{"formula": "cubic VFeSb(100) with a monoclinic Ba2ZnO3(001) overlayer", "xc": "r2SCAN+rVV10", "work of interfacial separation [J/m²]": 1.60, "shortest nearest-neighbour distance across the interface [angstrom]": 1.78, "interface dipole Δ [eV]": -1.88}
{"formula": "Cmcm Pd3Te2(110) on R-3m RbLuS2(0001)", "xc": "r2SCAN+rVV10", "remark": "this method failed a lab check: work of separation", "work of interfacial separation [J/m²]": 0.52}
{"formula": "Pnnm NiSb2(010) on I4/m Nb5Te4(100)", "xc": "r2SCAN+rVV10", "work of interfacial separation [J/m²]": 0.96, "shortest nearest-neighbour distance across the interface [angstrom]": 2.50, "ΔΦ (NiSb2 relative to Nb5Te4) [eV]": 0.82}
{"formula": "film of Tl(0001) on fluorite-structured BaF2(111)", "xc": "r2SCAN+rVV10", "remark": "this method failed a lab check: a work of adhesion's change between two substrates", "work of separation (WoS) [J/m²]": 0.32, "work of adhesion (capped at twice the metal surface energy) [J/m²]": 0.32, "Young–Dupré contact angle [deg]": 108}
{"formula": "orthorhombic BaNb2O6(001) with a TiSi2(111) [Fddd] overlayer", "xc": "r2SCAN+rVV10", "remark": "this method failed a lab check: work of separation", "work of interfacial separation [J/m²]": 1.21}
{"formula": "Pm-3m TbHg(100) on I-4 ZnIn2Se4(100)", "xc": "r2SCAN+rVV10", "remark": "this method failed a lab check: work of separation", "work of interfacial separation [J/m²]": 2.47}
{"formula": "I4/mmm Ca4P2O(001) on Fm-3m PbS(100)", "xc": "r2SCAN+rVV10", "work of interfacial separation [J/m²]": 0.84, "shortest nearest-neighbour distance across the interface [angstrom]": 2.71, "interface dipole Δ [eV]": -0.86}
{"formula": "Pm-3m HoHg(111) on P63/mmc Ti2InN(0001)", "xc": "r2SCAN+rVV10", "work of interfacial separation [J/m²]": 2.98, "shortest nearest-neighbour distance across the interface [angstrom]": 2.83, "ΔΦ (HoHg relative to Ti2InN) [eV]": -1.10}
{"formula": "Amm2 BaTiO3(100) on P63/mmc MoSe2(0001)", "xc": "r2SCAN+rVV10", "work of interfacial separation [J/m²]": 0.52, "shortest nearest-neighbour distance across the interface [angstrom]": 2.98}
{"formula": "Pm-3m LaMg(111) on P-3m1 BaMg2Sb2(0001)", "xc": "r2SCAN+rVV10", "remark": "this method failed a lab check: work of separation", "work of interfacial separation [J/m²]": 1.55}
{"formula": "cubic NaCl(100) with a rhombohedral CaSnO3(0001) overlayer", "xc": "r2SCAN+rVV10", "work of interfacial separation [J/m²]": 0.49, "shortest nearest-neighbour distance across the interface [angstrom]": 2.29, "interface dipole Δ [eV]": -1.92}
{"formula": "film of Au(001) on rutile-structured OsO2(110)", "xc": "r2SCAN+rVV10", "work of separation (WoS) [J/m²]": 1.48, "work of adhesion (capped at twice the metal surface energy) [J/m²]": 1.48, "Young–Dupré contact angle [deg]": 86, "equilibrium interfacial distance d_0 [angstrom]": 1.66}
{"formula": "tetragonal CuAl2(211) with a hexagonal La(0001) overlayer", "xc": "r2SCAN+rVV10", "work of interfacial separation [J/m²]": 2.49, "shortest nearest-neighbour distance across the interface [angstrom]": 2.87, "ΔΦ (La relative to CuAl2) [eV]": -0.87}
{"formula": "tetragonal Cu2HgSiTe4(001) with a cubic Cr(100) overlayer", "xc": "r2SCAN+rVV10", "remark": "this method failed a lab check: work of separation", "work of interfacial separation [J/m²]": 2.23}
{"formula": "tetragonal HfSiO4(110) with a hexagonal Tc(10-11) overlayer", "xc": "r2SCAN+rVV10", "remark": "this method failed a lab check: work of separation", "work of interfacial separation [J/m²]": 1.65}
{"formula": "hexagonal NbN(10-11) with a hexagonal La(0001) overlayer", "xc": "r2SCAN+rVV10", "work of interfacial separation [J/m²]": 2.63, "shortest nearest-neighbour distance across the interface [angstrom]": 2.70, "ΔΦ (La relative to NbN) [eV]": -0.32}
{"formula": "tetragonal Ca4As2O(001) with a cubic Ca3BiN(100) overlayer", "xc": "r2SCAN+rVV10", "work of interfacial separation [J/m²]": 1.04, "shortest nearest-neighbour distance across the interface [angstrom]": 2.19, "interface dipole Δ [eV]": -0.59}
{"formula": "film of Cu(001) on pseudobrookite-structured Ta3N5(011)", "xc": "r2SCAN+rVV10", "remark": "this method failed its lab check", "work of separation (WoS) [J/m²]": 1.52, "work of adhesion (capped at twice the metal surface energy) [J/m²]": 1.52, "Young–Dupré contact angle [deg]": 104}
{"formula": "Pm-3m TbHg(110) on F-43m AlP(110)", "xc": "r2SCAN+rVV10", "remark": "this method failed a lab check: work of separation", "work of interfacial separation [J/m²]": 2.01}
{"formula": "P4/nmm ZrSiSe(001) on I23 Bi12SiO20(100)", "xc": "r2SCAN+rVV10", "remark": "this method failed a lab check: work of separation", "work of interfacial separation [J/m²]": 0.39}
{"formula": "cubic CeO2(110) with a tetragonal MgF2(100) overlayer", "xc": "r2SCAN+rVV10", "work of interfacial separation [J/m²]": 0.56, "shortest nearest-neighbour distance across the interface [angstrom]": 1.93, "interface dipole Δ [eV]": 1.59}
{"formula": "tetragonal Cu2HgSiTe4(110) with a tetragonal LaCuOSe(100) overlayer", "xc": "r2SCAN+rVV10", "work of interfacial separation [J/m²]": 0.69, "shortest nearest-neighbour distance across the interface [angstrom]": 2.30, "interface dipole Δ [eV]": -1.25}
{"formula": "cubic Na2Te(110) with a cubic SrZrO3(110) overlayer", "xc": "r2SCAN+rVV10", "work of interfacial separation [J/m²]": 0.89, "shortest nearest-neighbour distance across the interface [angstrom]": 2.19, "interface dipole Δ [eV]": 0.50}
{"formula": "cubic Au(100) with a hexagonal MoN(10-10) overlayer", "xc": "r2SCAN+rVV10", "work of interfacial separation [J/m²]": 2.28, "shortest nearest-neighbour distance across the interface [angstrom]": 2.16, "ΔΦ (MoN relative to Au) [eV]": -0.89}
{"formula": "monoclinic Pd7Se2(001) with a cubic ScAs(100) overlayer", "xc": "r2SCAN+rVV10", "work of interfacial separation [J/m²]": 1.88, "shortest nearest-neighbour distance across the interface [angstrom]": 2.51, "ΔΦ (ScAs relative to Pd7Se2) [eV]": -0.62}
{"formula": "P63/mmc CuScO2(10-10) on Fdd2 PtF4(110)", "xc": "r2SCAN+rVV10", "work of interfacial separation [J/m²]": 1.31, "shortest nearest-neighbour distance across the interface [angstrom]": 2.01, "interface dipole Δ [eV]": -3.04}
{"formula": "orthorhombic NiGe(101) with a hexagonal YSi2(11-20) overlayer", "xc": "r2SCAN+rVV10", "work of interfacial separation [J/m²]": 2.29, "shortest nearest-neighbour distance across the interface [angstrom]": 2.19, "ΔΦ (YSi2 relative to NiGe) [eV]": -0.99}
{"formula": "cubic ZnS(110) with a tetragonal BaHfN2(001) overlayer", "xc": "r2SCAN+rVV10", "work of interfacial separation [J/m²]": 0.33, "shortest nearest-neighbour distance across the interface [angstrom]": 3.24, "interface dipole Δ [eV]": -1.20}
{"formula": "cubic MgIn2S4(100) with a rhombohedral PtCoO2(0001) overlayer", "xc": "r2SCAN+rVV10", "remark": "this method failed a lab check: work of separation", "work of interfacial separation [J/m²]": 3.04}
{"formula": "cubic ScPdSb(110) with a hexagonal RhTe(10-10) overlayer", "xc": "r2SCAN+rVV10", "remark": "this method failed a lab check: work of separation", "work of interfacial separation [J/m²]": 1.16}
{"formula": "film of AgMg(110) on ZrO2(111) (baddeleyite type)", "xc": "r2SCAN+rVV10", "remark": "this method failed a lab check: a work of adhesion's change between two substrates", "work of separation (WoS) [J/m²]": 0.97, "work of adhesion (capped at twice the metal surface energy) [J/m²]": 0.97, "Young–Dupré contact angle [deg]": 97}
{"formula": "cubic InAs(110) with a tetragonal TaP(101) overlayer", "xc": "r2SCAN+rVV10", "remark": "this method failed a lab check: work of separation", "work of interfacial separation [J/m²]": 1.79}